First-principles data

r²SCAN run on InGaZnO4 in a low-density amorphous state at 5.53 g/cm³, Ga atom (neighbours O at 1.83, 1.93, 2.10 and 2.13 Å; H at 1.63 Å; nearest metal Zn at 2.79 Å; 1.63 Å from the defect) at an O vacancy holding two H (charge 0; as two H on metals; the missing O was bonded to 2 In, 1 Ga and 1 Zn; nearest metals Ga at 1.7 Å, Zn at 2.1 Å, In at 2.5 Å, In at 2.8 Å and Ga at 2.9 Å) (remark: such values missed their lab check; a learned potential made the glass) finished: C_Q (e²qQ/h) of ⁷¹Ga = 24.4 MHz, asymmetry parameter of the nuclear quadrupole interaction = 0.34